{"compound": "glassy In2O3", "system": "reaction In-O + HBr → In-Br + H-O of one molecule with one In-O bond, site: 2.23 Å In–O bond (typical), attacked In CN 6 (O), leaving O with 4 In neighbours at 101°, 103° and 114° to the bond, empty glass before the molecule comes", "method": "r²SCAN+rVV10", "remark": "a learned potential made the glass", "partial charge of the attacked indium from Bader analysis [e]": 1.95, "q_Bader(leaving O) [e]": -1.26}